CH3C(CH2)CH2_ads → TMM_ads + H_ads on the (10-15) face of Ru, tmm: trimethylenemethane; harmonic transition-state theory on rev-vdW-DF2 (remark: this method missed its lab check on barriers); log10 of the forward rate constant in s⁻¹ (200 °C): 8.5; log10 of the forward rate constant in s⁻¹ (300 °C): 9.2; log10 of the forward rate constant in s⁻¹ (400 °C): 9.7; log10 of the backward rate constant in s⁻¹ (300 °C, per site at unit coverages): 6.6